r2SCAN meta-GGA predicts that PdCu2Ge (I-4m2) has a states at the Fermi level per eV per atom of its element (Cu 3d) of 0.16, a states at the Fermi level per eV per atom of its element (Pd 4d) of 0.29, a states at the Fermi level per eV per atom of its element (Ge 4s) of 0.11 and a states at the Fermi level per eV per atom of its element (Ge 4p) of 0.54.
r2SCAN meta-GGA predicts that CrTiP (Pnma) has a states at the Fermi level per eV per atom of its element (Ti 3d) of 0.36, a states at the Fermi level per eV per atom of its element (Cr 3d) of 0.36 and a states at the Fermi level per eV per atom of its element (P 3p) of 0.038.
r2SCAN meta-GGA gives In4CuRh5 (P4/mmm) a states at the Fermi level per eV per atom of its element (Rh 4d) of 0.59, a states at the Fermi level per eV per atom of its element (Cu 3d) of 0.30, a states at the Fermi level per eV per atom of its element (In 5s) of 0.011 and a states at the Fermi level per eV per atom of its element (In 5p) of 0.11.
r2SCAN meta-GGA gives AlPd5Mg (P4/mmm) a states at the Fermi level per eV per atom of its element (Pd 4d) of 0.32 and a states at the Fermi level per eV per atom of its element (Al 3p) of 0.45.
r2SCAN meta-GGA predicts that AgPt4Pd2 (C2/m) has a states at the Fermi level per eV per atom of its element (Pd 4d) of 1.40, a states at the Fermi level per eV per atom of its element (Pt 5d) of 1.57 and a states at the Fermi level per eV per atom of its element (Ag 4d) of 0.21.
r2SCAN meta-GGA predicts that LaPdGeSi2 (I4mm) has a states at the Fermi level per eV per atom of its element (La 5d) of 0.19, a states at the Fermi level per eV per atom of its element (La 4f) of 0.093, a states at the Fermi level per eV per atom of its element (Pd 4d) of 0.10, a states at the Fermi level per eV per atom of its element (Ge 4s) of 0.018, a states at the Fermi level per eV per atom of its element (Ge 4p) of 0.19 and a states at the Fermi level per eV per atom of its element (Si 3p) of 0.18.
r2SCAN meta-GGA gives Bi3Pd3Ca (C2/m) a states at the Fermi level per eV per atom of its element (Ca 3d) of 0.19, a states at the Fermi level per eV per atom of its element (Pd 4d) of 0.22, a states at the Fermi level per eV per atom of its element (Bi 6s) of 0.040 and a states at the Fermi level per eV per atom of its element (Bi 6p) of 0.44.
r2SCAN meta-GGA predicts that Rh2HfLa (P4/mmm) has a states at the Fermi level per eV per atom of its element (La 5d) of 1.17, a states at the Fermi level per eV per atom of its element (La 4f) of 0.13, a states at the Fermi level per eV per atom of its element (Hf 5d) of 0.60 and a states at the Fermi level per eV per atom of its element (Rh 4d) of 0.44.
r2SCAN meta-GGA predicts that SnCu2La2Si (P-6m2) has a states at the Fermi level per eV per atom of its element (La 5d) of 0.74, a states at the Fermi level per eV per atom of its element (La 4f) of 0.035, a states at the Fermi level per eV per atom of its element (Cu 3d) of 0.065, a states at the Fermi level per eV per atom of its element (Sn 5s) of 0.004, a states at the Fermi level per eV per atom of its element (Sn 5p) of 0.19 and a states at the Fermi level per eV per atom of its element (Si 3p) of 0.14.
r2SCAN meta-GGA gives TiSc3Sb4 (Cmmm) a states at the Fermi level per eV per atom of its element (Sc 3d) of 0.19, a states at the Fermi level per eV per atom of its element (Ti 3d) of 1.23, a states at the Fermi level per eV per atom of its element (Sb 5s) of 0.002 and a states at the Fermi level per eV per atom of its element (Sb 5p) of 0.063.
r2SCAN meta-GGA gives MgSc3C (Pm-3m) a states at the Fermi level per eV per atom of its element (Sc 3d) of 0.58 and a states at the Fermi level per eV per atom of its element (C 2p) of 0.032.
r2SCAN meta-GGA predicts that BaPtCuGa5 (Imm2) has a states at the Fermi level per eV per atom of its element (Ba 5d) of 0.33, a states at the Fermi level per eV per atom of its element (Pt 5d) of 0.25, a states at the Fermi level per eV per atom of its element (Cu 3d) of 0.13, a states at the Fermi level per eV per atom of its element (Ga 4s) of 0.082 and a states at the Fermi level per eV per atom of its element (Ga 4p) of 0.28.